We ran PBEsol+D3(BJ) on a neutral silver-site vacancy (site 2 of 5) in monoclinic Ag-Al compound Ag5Al7 (Pm) (24-atom simulation cell, Al-rich chemical potentials) (remark: doubtful: it includes the strain energy of another functional's geometry) and found that its formation energy is 1.09 eV.
When DyCuSb2 (P4/nmm) is calculated with LDA+U, the magnetic moment is 1.25 μB/atom.
We ran r²SCAN+SOC on a neutral As vacancy (next to 2 Bi and 4 Sb) in BiSbAs2 (Pm) (32-atom cell) and found that its density of states within about 0.4 eV of the Fermi level is 0.224 states/eV per atom.
We ran HSE06+D3(BJ) on Ga7AlTe4Se4 (P3m1) and found that its calculated widest gap near the Fermi level is 0.903 eV and its calculated gap between filled and empty levels is 0.903 eV.
When tetragonal Mg-Hf-Zn compound MgHf4Zn (P4/mmm) is calculated with MACE-MPA-0 (machine-learned potential), the lowest optical phonon at the zone centre (negative if imaginary) is 54.59 cm⁻¹.
When the (010) surface plane of orthorhombic lithium metazirconate (Cmmm) (14.2-Å-thick slab) is calculated with vdW-DF-cx, the ionization potential is 5.92 eV.
We ran DFT-r2SCAN on a neutral copper antisite on the ruthenium site (site 1 of 3) in monoclinic Ti-Ta-Ru-Cu compound Ti4TaRu3Cu2 (Cm) (30-site supercell) and found that its density of states within about 0.4 eV of the Fermi level is 0.660 states/eV per atom.
When a thin film exposing the (10-10) face of Y-Ag-Sn compound YAgSn (thickness ≈ 8 Å, Au substituted for the outermost Ag) is calculated with DFT-r2SCAN, the density of states within about 0.2 eV of the Fermi level is 0.526 states/eV per atom.
We ran TM on trigonal Mg3Y3CuZnGa (P3) and found that its density of states within about 0.4 eV of the Fermi level is 0.754 states/eV per atom.
We ran DFT (LDA) on the (11-20) surface plane of hexagonal Li2Ba2SbBi (P-6m2) (7.4-Å-thick slab) (remark: doubtful: it includes the strain energy of another functional's geometry) and found that its surface energy is 0.74 J/m2.
When Co substituting for Ni (next to 6 Ir, 2 Ni and 4 Zr) in Zr2Ir3Ni3 (Pmmm) (1 in 12) is calculated with HISS, the density of states within about 0.4 eV of the Fermi level is 0.485 states/eV per atom.
When Cd substituting for Ag in Ca2Ag2Al3 (C2/m) (1 in 12) is calculated with DFT-PBEsol, the density of states within about 0.4 eV of the Fermi level is 0.483 states/eV per atom.
When monoclinic Ir-Ni-Zn compound Ir2Ni8Zn (C2/m) is calculated with SevenNet-0 (machine-learned potential), the bulk modulus is 230 GPa.
When the (100) surface plane of tetragonal HoSF (P4/nmm) (3.7-Å-thick slab) is calculated with HSE12s, the largest spin moment on one atom is 3.960 μB.
We ran DFT-r2SCAN on a neutral bismuth-site vacancy in orthorhombic Cs-Li-Bi compound Cs2LiBi (Cmcm) (32-site supercell) and found that its largest spin moment on one atom is 0.062 μB.
We ran DFT-PBEsol on Bi substituting for Si (5-fold site) in BaPdSi3 (I4mm) (1 in 15) and found that its density of states within about 0.4 eV of the Fermi level is 0.328 states/eV per atom.
We ran r²SCAN+SOC on tetragonal Ta-Nb-Mn compound Ta2Nb2Mn (I4/mmm) and found that its density of states within about 0.4 eV of the Fermi level is 0.835 states/eV per atom.
When trigonal CoTeS (P3m1) is calculated with DFT (LDA) (remark: doubtful: it includes the strain energy of another functional's geometry), the formation energy is -0.38 eV/atom.
When an atomically thin sheet of tetragonal Ca3Cu2O4Br2 (I4/mmm) (1 monolayer) is calculated with HSE12s, the calculated band gap is 0.00 eV.
We ran DFT (LDA) on a neutral Te-on-Sn antisite in a sheet of Sn2TeSe6 (27-atom cell, from the pure elements) (remark: doubtful: it includes the strain energy of another functional's geometry) and found that its formation energy is 1.06 eV.
We ran DFT-r2SCAN on the (0001) surface plane of rhombohedral Fe-Co compound Fe6Co (R-3m) (5.7-Å-thick slab) (remark: doubtful: it includes the strain energy of another functional's geometry) and found that its surface energy is 2.93 J/m2.
When the (100) surface plane of tetragonal RbSrCl2Br (P4/mbm) (7.6-Å-thick slab) is calculated with evGW0@r²SCAN (remark: doubtful), the calculated smallest direct gap is 8.393 eV.
We ran DFT-PBEsol on tetragonal Ba-Cu-Zn-Sn compound Ba2CuZn3Sn4 (P-4m2) and found that its density of states within about 0.4 eV of the Fermi level is 0.315 states/eV per atom.
We ran DFT-PBEsol on Se substituting for Te (4-fold site) in Ir3Te8 (R-3) (1 in 32) and found that its substitution energy is 0.19 eV.
When a neutral Ag vacancy in MgAgCl3 (P21/m) (40-atom cell) is calculated with DFT-HSE06, the calculated widest gap near the Fermi level is 4.081 eV, the calculated gap between filled and empty levels is 0.100 eV and the largest spin moment on one atom is 0.103 μB.
We ran DFT-PBEsol on tetragonal Ca-Mn-In compound CaMnIn5 (P4/mmm) and found that its density of states within about 0.4 eV of the Fermi level is 0.525 states/eV per atom and its largest spin moment on one atom is 3.150 μB.
When a neutral iridium-site vacancy in orthorhombic La-Ir-Al compound LaIrAl (Pnma) (24-site supercell) is calculated with DFT-PBEsol, the density of states within about 0.4 eV of the Fermi level is 0.605 states/eV per atom.
When a phosphorus-on-sulfur substitution (site 3 of 4) in monoclinic KYGeS4 (P21) (substituted fraction x = 1/16) is calculated with r²SCAN+rVV10, the net spin moment of the cell is 1 μB and the largest spin moment on one atom is 0.357 μB.
We ran DFT-r2SCAN on tetragonal In-Sn-Bi compound In10Sn4Bi (I4/m) and found that its calculated band gap is 0.00 eV.
When a neutral chlorine-site vacancy in orthorhombic In4ClI3 (Cmmm) (32-site supercell) is calculated with DFT-r2SCAN (remark: doubtful: the cell's symmetry or starting geometry may have kept it from a lower structure), the mean outward shift of the defect site's first shell of neighbours is -0.527 Å and the largest shift of a host atom is 1.489 Å.
When a neutral copper-site vacancy (next to 6 Cu and 6 Zn) in triclinic Ni-Cu-Zn compound NiCu7Zn4 (P-1) (24-site supercell) is calculated with BEEF-vdW, the density of states within about 0.4 eV of the Fermi level is 0.331 states/eV per atom.
When rhombohedral In7As3Sb4 (R3m) is calculated with PET-OMat-S (machine-learned potential), the shear modulus (Hill average) is 19.28 GPa, the Young's modulus (Hill average) is 49.90 GPa, the elastic constant C11 is 70.03 GPa, the elastic constant C12 is 28.43 GPa, the elastic constant C13 is 21.80 GPa and the elastic constant C33 is 79.03 GPa.